Computed values

r2SCAN on r2SCAN+rVV10 geometries run on freestanding (111)-oriented ZrO2 thin film 10 cation layers thick, cut from the ferroelectric orthorhombic Pca2_1 phase, c-axis polarization, 46 Å² cell, 4 H2O added to each surface, 1 H⁺ relocated from the positively poled to the negatively poled surface (remark: not checked against measurements; the bare film is only metastable) finished: energy change from the bare film (per cell, taking up H2O, negative if favorable) = -10.432 eV
LDA on r2SCAN+rVV10 geometries run on freestanding (010)-oriented Hf0.5Zr0.5O2 thin film 6 cation layers thick, cut from the ferroelectric orthorhombic Pca2_1 phase, polarization along the c axis, alternating Hf/Zr layers, coverage of 2 HF per 27 Å² on each surface (remark: not checked against measurements; the bare film is only metastable) finished: energy change from the bare film (per HF taken up, negative if favorable) = -2.556 eV
PBEsol on r2SCAN+rVV10 geometries run on freestanding (101)-oriented HfO2 thin film 4 cation layers thick, cut from the ferroelectric orthorhombic Pca2_1 phase, polar axis [001], adsorbed species: OH⁻ (positive face) and H⁺ (negative face), 1 each per 36 Å² (remark: not checked against measurements; the bare film is only metastable) finished: energy change from the bare film (per pair of charges put on the faces, taking up H2O, negative if favorable) = -2.665 eV